LiGeSbTe3 (P3m1), gap: own, wavelength: 589, thickness: 500 by r²SCAN+rVV10 with independent particles and r²SCAN+rVV10's gap, where absorption reaches 1 per μm (remark: by direct transitions alone, 0.12 eV above the indirect gap) => absorption onset (α = 1 μm⁻¹) 0.97 eV
PtLi2Ge (No. 216) by phonons alone in PBEsol, at 300 K => electron mean free path at 300 K 7.6 nm
Mg2Bi2Te5 (No. 164) by r²SCAN+rVV10 => largest principal effective mass of holes 0.55 m₀, hole DOS mass 0.48 m₀, splitting between the top two valence bands at the VBM 0.64 eV, minimum energy spacing between the highest and second-highest valence bands near the band edge 0.48 eV
NaAuTe (Pnma) by r²SCAN+rVV10 => net spin moment 0.00 μB per atom